crystal  space group  method  Drude plasma frequency [eV]  root-mean-square Fermi velocity [×10⁵ m/s]  figure of merit ρ_0λ [×10⁻¹⁶ Ω m²]  minimum plasma energy ħω_p [eV]  Drude plasma energy (maximum over directions) [eV]  ρ × λ (best axis) [×10⁻¹⁶ Ω m²]
HoRu2P2  I4/mmm, No. 139  r²SCAN  4.37  5.58  15.9  3.78  5.36  11.4
HfTa2Al2  P4/mbm, No. 127  r²SCAN  4.25  5.07  14.2  2.49  6.47  6.26
MnPu2N2Te2  C2/m, No. 12  r²SCAN  0.65  0.96  136  0.41  0.78  90.6
BaSn4Bi  Immm, No. 71  r²SCAN  6.03  9.64  14.2  3.71  7.59  9.22